Calculations on a Ga atom (bonded to 4 O; 3.36 Å from the defect) at interstitial H (charge -1; as a hydroxyl; nearest metals Zn at 2.3 Å, Zn at 2.4 Å, Ga at 3.0 Å, In at 3.0 Å and Zn at 3.0 Å) in amorphous InGaZnO4 of low density (5.53 g/cm³) with DFT (r2SCAN) (remark: such values missed their lab check; a learned potential made the glass; metals trap two of the electrons, and in HSE06 such forms are almost never as stable as charge +1; includes a lasting rearrangement of the glass) yield a ⁷¹Ga quadrupole coupling constant (C_Q) of 13.9 MHz and an electric field gradient asymmetry parameter of 0.67.
With DFT (r2SCAN), we obtain for a Ga atom (bonded to 4 O; 3.64 Å from the defect) at interstitial H (charge -1; as H on metal; nearest metals Zn at 1.8 Å, In at 1.8 Å, Ga at 2.6 Å, Zn at 2.9 Å and Zn at 3.0 Å) in amorphous 1:3:2 indium-gallium-zinc oxide (remark: such values missed their lab check; a learned potential made the glass; usually not the lowest form at this charge) a ⁷¹Ga quadrupole coupling constant (C_Q) of 15.4 MHz and an electric field gradient asymmetry parameter of 0.66.
With LAK on r2SCAN geometries, we obtain for a Ga atom (bonded to 5 O; 3.98 Å from the defect) at interstitial H (charge +1; as a hydroxyl; nearest metals Ga at 2.3 Å, Ga at 2.3 Å, Ga at 2.8 Å, Ga at 2.8 Å and Ga at 3.2 Å) in Ga₂O₃ in the amorphous phase (remark: such values missed their lab check; a learned potential made the glass) a ⁷¹Ga quadrupole coupling constant (C_Q) of 18.3 MHz.
With LAK on r2SCAN geometries, we obtain for a Ga atom (bonded to 4 O; 3.99 Å from the defect) at an O vacancy holding one H (charge +1; as H on metal; the missing O was bonded to 3 In and 1 Zn; nearest metals In at 1.9 Å, In at 2.2 Å, In at 2.3 Å, Ga at 3.5 Å and Zn at 3.5 Å) in amorphous 2:1:1 indium-gallium-zinc oxide (remark: such values missed their lab check; a learned potential made the glass; includes a lasting rearrangement of the glass) a ⁷¹Ga quadrupole coupling constant (C_Q) of 18.1 MHz.
Calculations on a Ga atom (bonded to 4 O; 3.96 Å from the defect) at interstitial H (charge +1; as a hydroxyl; nearest metals Ga at 2.5 Å, Zn at 2.6 Å, Ga at 2.8 Å, Ga at 3.4 Å and Zn at 3.5 Å) in amorphous Ga-Zn oxide (Ga:Zn = 5:1) with LAK on r2SCAN geometries (remark: such values missed their lab check; a learned potential made the glass; includes a lasting rearrangement of the glass) yield a ⁷¹Ga quadrupole coupling constant (C_Q) of 20.8 MHz.
With DFT (r2SCAN), we obtain for a Ga atom (bonded to 5 O; 2.88 Å from the defect) at interstitial H (charge -1; as a hydroxyl; nearest metals Ga at 2.4 Å, Zn at 2.4 Å, Ga at 2.7 Å, Ga at 2.9 Å and Ga at 2.9 Å) in amorphous gallium zinc oxide with an atomic Ga:Zn ratio of 2:1 (remark: such values missed their lab check; a learned potential made the glass; metals trap two of the electrons, and in HSE06 such forms are almost never as stable as charge +1; includes a lasting rearrangement of the glass; the sign means little, as η is near 1) a ⁷¹Ga quadrupole coupling constant (C_Q) of 17.9 MHz and an electric field gradient asymmetry parameter of 0.91.
With LAK on r2SCAN geometries, we obtain for a Ga atom (bonded to 5 O at 1.87 to 1.99 Å) in amorphous indium gallium oxide with an atomic In:Ga ratio of 1:5 (defect-free, melt-quenched sample 2) (remark: such values missed their lab check; a learned potential made the glass) a ⁷¹Ga quadrupole coupling constant (C_Q) of 16.7 MHz.